With r²SCAN+rVV10, we obtain for Bi on Ge's site in α-GeSe in Pnma a nearest-neighbour distance dNN of Bi (neighbour: Se), charge +1 of 2.73 Å, a displacement of Bi from the lattice site in charge state +1 of 0.18 Å, a nearest-neighbour distance dNN of Bi (neighbour: Se), charge -1 of 2.79 Å and a displacement of Bi from the lattice site in charge state -1 of 0.86 Å. Calculations on Bi on Mg's site in MgZn3Se4 in P-43m (an ordered alloy) with r2SCAN meta-GGA yield a nearest-neighbour distance dNN of Bi (neighbour: Se), charge 0 of 2.78 Å and a displacement of Bi from the lattice site in charge state 0 of 0.66 Å. Calculations on substitutional Bi on the Zn site in ordered Mg0.125Zn0.875Se in F-43m, #216 (alloy with ordered site occupancy, 4b crystallographic site with 4 adjacent selenium atoms, 2.47 Å away on average) with r2SCAN meta-GGA yield a nearest-neighbour distance dNN of Bi (neighbour: Se), charge 0 of 2.79 Å and a displacement of Bi from the lattice site in charge state 0 of 0.70 Å. With HSE06 hybrid DFT, we obtain for Bi on Pb's site in rock-salt PbSe in Fm-3m a nearest-neighbour distance dNN of Bi (neighbour: Se), charge +1 of 2.93 Å and a displacement of Bi from the lattice site in charge state +1 of 0.01 Å.